compound; symmetry; system; functional; BEEF-vdW energy relative to the mixture of competing phases [meV per atom]
antiperovskite La₃AlC; -; compare: mixture; BEEF-vdW against the same mixture; 41
IrPtSi; Pnma; compare: mixture; BEEF-vdW against the same mixture; -59
HoThAl₄; P6/mmm; compare: mixture; BEEF-vdW against the same mixture; 14
Ca3AuN; Pm-3m; compare: mixture; BEEF-vdW against the same mixture; 7